With optB88-vdW, we obtain for Co4In3Sn4Pb (Amm2) (remark: doubtful: it includes the strain energy of another functional's geometry) a formation energy referenced to the P4/mbm phases of CoInSn and CoSnPb of -0.732 meV per atom. Calculations on the Co-In-Sn-Pb compound Co4InSn4Pb3 (Amm2) with vdW-DF-cx (remark: doubtful: it includes the strain energy of another functional's geometry) yield a formation energy referenced to the P4/mbm phases of CoInSn and CoSnPb of -2.464 meV per atom.